Calculated properties

O42Sn27Ti (0001) [No. 146]; r2SCAN+rVV10; E_surf 0.13 J m⁻²
LiTl11Pa4F32 [Imm2], (111) surface; r2SCAN meta-GGA; E_surf 0.15 J m⁻²
KPtS4V (001) [No. 136]; r2SCAN+rVV10; E_surf 0.26 J m⁻²
Al2AuRh (110) [No. 67]; r2SCAN meta-GGA; E_surf 1.36 J m⁻²